Computed values

## LaRuIrP2 (I-4m2)
vdW-DF-cx results
heat of formation: -1.02 eV/atom

## AsGe5W3 (C2, no. 5)
PBEsol results
heat of formation: 0.13 eV/atom

## MoS6Zr2 (C2/m, no. 12)
HSE06 results
remark: doubtful: it includes the strain energy of another functional's geometry
heat of formation: -1.30 eV/atom

## HfNi6Sn (P4/mmm, no. 123)
r2SCAN results
heat of formation: -0.31 eV/atom